Computed values

r2SCAN+rVV10 run on HoInCl6 in #22 (remark: 4f levels left out) finished: computed band-gap energy = 4.17 eV
r2SCAN run on GaAlS3 in #164 finished: cell volume per atom = 20.7 Å³ per atom
PBE run on TiC on 2.5 nm HfO2 and 0.7 nm SiO2, oxygen plane with 3 N, contact plane with 4 Al finished: work of separation per unit area = 5.86 J m-2
Our DFT code (PBE-D3) run on MeBCl2 at 100 °C finished: oxide-surface reaction energy = -0.52 eV, log₁₀ of the oxide selectivity S_oxide = -3.16, log10 hole-coating exposure (Pa·s) = 1.62
HSE06 run on Li3MgAlTe2Se2 in #62 finished: computed band-gap energy = 3.13 eV
r2SCAN+rVV10 run on ScInSeBr2 in #62 finished: ρ = 4.71 g/cm³, formation energy with respect to competing phases = 13 meV per atom, cohesive energy of the solid = 3.99 eV atom⁻¹
r2SCAN run on Ca2Ir2Si in C2/c, (11-1) surface finished: electron work function = 2.90 eV
r2SCAN run on Ca5Pt2Sb in #140, species: H2 finished: energy released on H2 uptake = 1.83 eV per molecule, first-step H2 uptake by mass = 0.14 %
r2SCAN run on RbBi2F7 in #59, non-spin-polarized finished: computed smallest direct band-gap energy E_g,dir = 4.80 eV
r2SCAN run on rhombohedral LaAlO3 finished: static relative permittivity = 26.9; vs expt.: static permittivity 23.4 (perovskite, at microwave frequency)
r2SCAN run on LaAl2Si2 in #164 finished: enthalpy of formation = -0.46 eV atom⁻¹
PBE run on ScSeS in Immm finished: ρ = 4.25 g/cm³, formation energy with respect to competing phases = 91 meV per atom, cohesive energy of the solid = 4.73 eV atom⁻¹, DOS at the Fermi level = 0.20 per eV per atom
r2SCAN+D4 run on 2H-CdI2 in #164, (01-13) slab finished: γ_surf = 0.15 J m-2
PBE run on ZrRh2Te in P4/nmm finished: enthalpy of formation = -0.48 eV atom⁻¹
r2SCAN run on LiBa3Pd6Ag2 in #166, (0001) slab finished: γ_surf = 0.58 J m-2
r2SCAN run on FeB-type YNi, (110) slab, non-spin-polarized finished: electron work function = 3.24 eV
DD-RSH-CAM with spin-orbit coupling run on CsCaSb in #129 finished: computed E_g^dir − E_g (DD-RSH-CAM) = 0.12 eV
r2SCAN run on CaIn2O4 in Fd-3m finished: ρ = 5.55 g/cm³, formation energy with respect to competing phases = 16 meV per atom, cohesive energy of the solid = 4.85 eV atom⁻¹
r2SCAN+rVV10 run on CsSrAl5Sn in #129 finished: cell volume per atom = 26.2 Å³ per atom
VASP (PBE-D3) run on AlAsO4 cancrinite framework at a temperature of 395 K and a pressure of 8 bar, SF6 diluted to 10% in N2 finished: selectivity factor = 83.4
Our DFT code (PBEsol) run on Ge: germanium with 2 N and 1 Si added, in charge state +2, structure 753262 finished: energy relative to the initial configuration = -0.73 eV
HSE (25% exact exchange in Si, 33% in Ge) defect energies with mass action run on Si, doped with 10^17.3 cm⁻³ Ga, grown at 800 °C (remark: an upper limit) finished: base-10 logarithm of the compensating charge per cubic centimeter = 12
r2SCAN run on CsNdNb2O7 in #26 finished: area-averaged γ of the equilibrium crystal shape (ECS) = 0.54 J m-2, largest {hkl} Wulff area fraction = 60 %, elongation of the crystal's equilibrium form = 1.08
r2SCAN run on LaMgPd2 in #225 finished: enthalpy of formation = -0.66 eV atom⁻¹